Computed values

Calculations on the silicon (100) surface in the 2×1 reconstruction with one bromine atom bonded to each dimer atom with r²SCAN ΔSCF on r²SCAN+rVV10 geometries (remark: its lab check passed, but had no case like this) yield a Si 2p3/2 core-electron binding energy (CEBE) in the slab interior at ~6 Å depth, referred to vacuum and anchored to one measured line of 104.68 eV.